Simulation summary

Calculations on substitutional Fe on the Ga site at a perfect screw dislocation in cubic As1 Ga1 [F-43m] (Burgers vector 1/2⟨110⟩, line along ⟨110⟩, core structure: glide set, reconstructed with a double period, one defect per 16.0 Å of line) with r2SCAN yield a Fe nearest-neighbour distance at the dislocation core (q = -1) of 2.46 Å, a q_Löwdin(Fe) at the dislocation core, defect charge q = -1 of 0.97 e, a m_Hirshfeld(Fe) at the dislocation core, q = -1 of 3.37 μB, a distance r from the core center, most stable site, charge state -1 of 2.8 Å and an excess Voronoi volume of its most stable site in the clean dislocation core, for charge state -1 of 5.6 %.